DFT results

We ran DFT (r2SCAN) on fluorine incorporated in place of oxygen in an amorphous oxide of In, Ga and Zn in the atomic ratio 2:2:1 (+1 charge state, F as fluoride coordinated to three In atoms at 2.17, 2.24 and 2.28 Å) (remark: a learned potential made the glass) and found that its highest harmonic frequency from a partial Hessian of the defect atoms only is 380 cm-1 and its net atomic charge of that F from Bader analysis is -0.79 e.
When a Ru atom (in C8H10O2Ru; bonded to 6 C, and to Ti of the surface) of the adsorbed product of the step Ru(dmbd)(CO)3 → Ru(dmbd)(CO)2* + CO* (dmbd = 2,3-dimethylbutadiene) on clean TiN(100) surface (surface coverage 0.86 nm⁻²) is calculated with PBEsol ΔSCF on r²SCAN+rVV10 geometries (remark: its lab check passed, but had no case like this; its calibration, in a metal, may not carry over; the product may have lower forms; less sure for a transition metal in a compound), the Ru 3d5/2 core-level binding energy relative to E_F (calibrated against one experimental peak) is 280.34 eV.
When the gas-phase dissociative ionization e⁻ + GaMe(OH2) → Ga(OH2) + CH3⁺ + 2 e⁻ is calculated with PBE0-D3(BJ)//ωB97X-D3(BJ) (remark: not checked against measurements), the thermodynamic threshold energy at 0 K is 12.58 eV.
When the gas-phase dissociative ionization e⁻ + RhCp(CO)(NCMe) → RhCp(NCMe) + CO⁺ + 2 e⁻ (NCMe: acetonitrile) is calculated with r²SCAN-D4//ωB97X-D3(BJ) (remark: not checked against measurements), the thermodynamic threshold energy at 0 K is 16.30 eV.
We ran PBE0-D3(BJ)//ωB97X-D3(BJ) on gaseous GeMe(OH) (name: hydroxo(methyl)germanium) (remark: not checked against measurements) and found that its vertical ionisation energy (VIE) is 8.66 eV, its adiabatic ionization energy (AIE) is 8.33 eV, its vertical electron affinity is 0.19 eV, its adiabatic electron affinity is 0.34 eV and its vertical detachment energy (VDE) of the anion is 0.42 eV.
We ran hybrid DFT (HSE06) on Ag at the Ga position (AgGa) in monoclinic Ga₂O₃ (6-fold O-coordinated Ga site, mean distance 2.00 Å, total magnetic moment 2 μB for q = 0 and 1 μB for q = -1) (remark: such barriers missed their lab check, and real ones can be far lower) and found that its Marcus electron-capture barrier, q = 0 is 0.21 eV.
When a Si atom (bonded to 4 F, and to 2 Ru of the surface) of intact adsorbed SiF4 on clean RuAl(110) surface (surface coverage 1.00 nm⁻²) is calculated with RPBE ΔSCF on r²SCAN+rVV10 geometries (remark: its lab check passed, but had no case like this; partly dissociated, with a bond stretched by over 18%; at best metastable, as a reacted form is lower), the Si 2p3/2 core-level binding energy relative to E_F (calibrated against one experimental peak) is 101.79 eV.
We ran CCSD(T)//PBE0-D3(BJ) on the gas-phase reaction cyclo[C(CH2CH3)CH2CH2CH2CH2CH] → cyclo[C(CH2CH3)CHCH2CH2CHCH] + H2 (remark: not checked against measurements) and found that its reaction enthalpy Δ_rH at T = 298 K is 112.3 kJ mol⁻¹.
We ran RPBE-D3//r²SCAN+rVV10 on SiH3(NEt2) adsorbed on bare monoclinic HfO2(-111) (molecular adsorption, coverage 0.76 nm⁻²) (remark: not checked against measurements) and found that its E_slab+ads − E_slab − E_ads,free is -1.36 eV.
We ran scalar-relativistic Hartree-Fock on the Ru–Au pair (neutral atoms, isolated) (b = 0 trajectory on the lowest electronic state found, as a function of relative translational energy) (remark: not checked against measurements) and found that its classical turning point at 1 eV is 2.181 Å, its classical turning point at 3 eV is 2.018 Å, its classical turning point at 10 eV is 1.775 Å, its classical turning point at 30 eV is 1.510 Å, its classical turning point at 100 eV is 1.214 Å and its classical turning point at 300 eV is 0.974 Å.
We ran PBE0-D3(BJ)/SMD//B3LYP-D4 on the aqueous oxidation of the Si-Ge bond of SiH(GeH3)(OH)-GeH3 (a cluster model of SiGe) by peracetic acid (3 further explicit waters, etchant at 1 mol/L, multistep oxidation) (remark: this method missed its lab check; in ωB97M-V/SMD it lies below a neighboring minimum, so is no barrier from that side) and found that its Gibbs free energy of the first transition state (Si-O bond formation and 2 H transfers) relative to the separated reactants at 25 °C is 66.8 kJ mol⁻¹ and its ΔG(TS2, 2 H transfers) vs. separated reactants at 25 °C is 60.6 kJ mol⁻¹.
We ran DFT (PBEsol) on Bi-doped Al Σ5 (210)[001] symmetric tilt grain boundary (fcc) (A = 0.89 nm² per solute) (remark: the same calculation in r2SCAN missed its lab check) and found that its lowest segregation energy, referenced to a substitutional site in bulk Al (negative values favour segregation) is -1.11 eV.
We ran r²SCAN with spin–orbit coupling on Ni2GeP [Pbcm] (r2SCAN structure, axes c < b < a) and found that its Sharvin conductance per unit area through the (111) plane is 0.711 ×10¹⁵ S/m².
We ran harmonic transition-state theory on optB88-vdW//rev-vdW-DF2 on the step MoCl₄* + H* → MoCl₃* + HCl* on Mo₃Si(110) with Si termination (remark: the same calculation in rev-vdW-DF2 missed its lab check on barriers; the saddle is only one stage's, and another may be higher; DFT didn't follow the whole path) and found that its log10 of the forward rate coefficient in s⁻¹ per surface site at 200 °C, for unit coverages of the reactants is 4.0, its log10 of the forward rate coefficient in s⁻¹ per surface site at 300 °C, for unit coverages of the reactants is 5.7, its log10 of the forward rate coefficient in s⁻¹ per surface site at 400 °C, for unit coverages of the reactants is 6.9 and its lg(k_rev/s⁻¹) at 300 °C, site-normalised, unit coverages is 7.5.
When the Si₃H₈* → SiH₃SiHSiH₃* + H* step on the Ni-terminated δ-Ni₂Si(100) slab (axes b < a < c) is calculated with harmonic transition-state theory on r²SCAN+rVV10//rev-vdW-DF2 (remark: the same calculation in rev-vdW-DF2 missed its lab check on barriers; an adsorbate has partly split; the barrier may be too low, as DFT didn't follow the whole path; it probably has a faster way to split), the log10 of the forward rate constant in s⁻¹ at 200 °C is 8.5, the log10 of the forward rate constant in s⁻¹ at 300 °C is 9.4 and the log10 of the forward rate constant in s⁻¹ at 400 °C is 10.1.
When a 4-atom Ag cluster on Ru(0001), with a full layer of H in fcc hollows (unreacted with the surface) is calculated with r²SCAN+rVV10 (remark: this method missed its lab check), the energy of the heaped or upright form less the flat-lying form is -0.20 eV.
When the gas-phase ion-pair formation e⁻ + Ta(NtBu)(NEtMe)3 → Ta(NEtMe)3⁺ + NtBu⁻ + e⁻ is calculated with ωB97M-V//ωB97X-D3(BJ) (remark: not checked against measurements), the thermodynamic threshold energy at 0 K is 10.75 eV.
We ran LAK on the Y-Ni-Sn compound Y₂Ni₂Sn [Immm, orthorhombic] (r2SCAN-relaxed structure, a < b < c) and found that its ⟨v_F⟩ is 4.24 ×10⁵ m/s.
When Si-N bond breaking in silicon nitride (modeled by the cluster Si(NH₂)₃-NH₂) by an aqueous etchant of HF plus H₃PO₄ (1 M pre-complexed etchant, +3 explicit H2O, associative route) is calculated with LC-ωPBE-D3(BJ)/SMD//B3LYP-D4 (remark: this method missed its lab check; in ωB97M-V/SMD it lies below a neighboring minimum, so is no barrier from that side), the G_rel of the 2nd TS (H transfer, 25 °C, reference: reactants at infinite separation) is -95.7 kJ mol⁻¹.
When isopropoxodimethylaluminium adsorbed on a full inhibitor layer of (dimethylamino)trimethylsilane (bound by SiMe3(NMe2) + H* → SiC3H9* + C2H7N; 2.7 per nm²) on OH-terminated amorphous Al₂O₃ (7.2 OH nm⁻²) (simulation cell cross-section 1.11 nm²) is calculated with transition-state theory on r²SCAN+rVV10 (remark: not checked against measurements; one patch of a glass that a learned potential made; the slab has a lower form; with estimated vibrations), the molecular desorption activation energy from the local Arrhenius slope at 250 °C is 1.25 eV, the log10 of the pre-exponential factor for molecular desorption in s⁻¹ at 250 °C is 23.1, the log10 of the rate constant for non-dissociative desorption in s⁻¹ at 150 °C is 8.2, the log10 of the rate constant for non-dissociative desorption in s⁻¹ at 250 °C is 11.0 and the log10 of the rate constant for non-dissociative desorption in s⁻¹ at 350 °C is 13.0.
We ran CCSD(T)//ωB97X-D3(BJ) on gaseous GeH3I (name: iodogermane) (remark: not checked against measurements) and found that its adiabatic ionization energy (AIE) is 9.30 eV and its adiabatic electron affinity is 0.62 eV.
When a vacancy of Ga next to interstitial H in wurtzite GaN [P63mc] (charge +1, spin 3/2, about Cs symmetry, nucleus: H with 1 N at 1.02 Å, part of the defect, 2.7 Å from the atom with the most spin) is calculated with DD-PBE0 on HSE06 geometries (remark: a state with opposed spins is lower; the ground state is unsure), the isotropic ¹H HFCC a_iso is 0.26 MHz, the T(¹H) (A∥ = A_iso + 2T) is 1.63 MHz and the net unpaired spin inside the atomic Voronoi polyhedron is 0.039 electrons.
When a parallel bilayer of WS2 on MoS2 midway between AbA BcB and AbA CaC stacking (anion positions in capital letters, lowest plane first, strained to remove the lattice mismatch) is calculated with rev-vdW-DF2 (remark: not checked against measurements; sensitive to the choice of valence shells), the relative energy with respect to AbA BcB stacking is 15.27 meV per unit cell and the interlayer distance between facing atomic planes is 3.150 Å.
We ran transition-state theory on r²SCAN+rVV10 on the reaction C-H* + RuO4 → C-(RuO4·H)* at a full inhibitor layer of butyltrihydroxysilane (bound by Si(nBu)(OH)3 → SiC4H11O3* + H*; 2.8 per nm²) on methyl-terminated amorphous SiO₂ with residual OH (2.8 Si-CH₃ and 1.4 OH per nm²), a model of SiOCH (1.45 nm² surface unit cell, gas-phase pressure of 10 Pa) (remark: not checked against measurements; an unconfirmed saddle; one patch of a glass that a learned potential made; the slab may have a lower form; with estimated vibrations) and found that its log10 of net reaction events per site per second at 150 °C, disregarding competing reactions is -11.8, its log10 of net reaction events per site per second at 250 °C, disregarding competing reactions is -9.6 and its log10 of net reaction events per site per second at 350 °C, disregarding competing reactions is -8.0.